Computed values

PBEsol run on Cs₈Ag₃AuBi₄ (space group C2/m) finished: energy of mixing from Cs2AuBi and Cs2AgBi in the Cmcm structure = 0.605 meV/atom